[r²SCAN] Cs3TaS4 (space group #121): average electron effective mass = 0.92 m0